NbV2Al3 (C2/m) was studied in PET-OMAD-S (machine-learned potential) (remark: without LO-TO splitting), where its highest optical phonon frequency at Γ equals 370 cm^-1. Within r2SCAN meta-GGA, Ta2CrCo (Fm-3m) (on the lattice of Ta2CrRu) (remark: without LO-TO splitting) is found to have a highest optical phonon frequency at Γ of 254 cm^-1.